Computed values

| crystal | space group | method | net magnetic moment μ [μ_B/atom] |
|---|---|---|---|
| forsterite (Mg2SiO4) | Pnma | DFT (r2SCAN) | 0.0 |